First-principles data

Crystal & Case & Method & Remark & Transition-state energy relative to the adsorbed state [eV] & TS energy relative to separated reactants [eV] \\
\hline
O-terminated TiN(111) with 1 ML O on the sites of the next N layer and H on 1/3 of the O atoms & reaction C5H13O3Si* + H2O → C5H14O3Si + OH* at a full inhibitor layer of trimethoxy(propyl)silane (bound by Si(nPr)(OMe)3 + H* → SiC5H13O2* + CH4O; 1.8 per nm²), 1.62 nm² cell & rev-vdW-DF2//r²SCAN+rVV10 & r2SCAN+rVV10 missed its lab check on layers' densities and losses; a higher saddle may lie on the way & 2.46 & 1.82 \\
β-phase Si3N4 (0001) facet with areal densities [Si-H] = 6.0 nm⁻² and [NH] = 6.0 nm⁻² & reaction Si-H* + RuCp2 → Si-Ru(C5H5)* + CpH (RuCp2 = bis(cyclopentadienyl)ruthenium), 1.50 nm² cell & ωB97M-V//r²SCAN+rVV10 & r2SCAN+rVV10 missed its lab check on barriers; a lower path may exist & 3.10 & 2.35 \\
a-SiO2 (4.1 OH/nm²) & reaction C2F3O2* + H2O → CF3COOH + OH* at a full inhibitor layer of CF3COOH (bound by CF3COOH + OH* → C2O2F3* + H2O; 3.4 per nm²), 1.45 nm² cell & ωB97M-V//r²SCAN+rVV10 & r2SCAN+rVV10 missed its lab check on layers' densities and losses; an unconfirmed saddle; one patch of a glass that a learned potential made; the slab has a lower form & 0.81 & 0.28 \\
aminated m-HfO2(001) with 3.8 bridging NH2/nm² and 3.8 bridging OH/nm² & reaction O-H* + Hf(NMe2)4 → O-Hf(NMe2)3* + HNMe2 (Hf(NMe2)4 = tetrakis(dimethylamido)hafnium), 1.06 nm² cell & rev-vdW-DF2//r²SCAN+rVV10 & r2SCAN+rVV10 missed its lab check on barriers; a lower path may exist; crowded by its periodic images; the slab has a lower form & 0.20 & -0.77 \\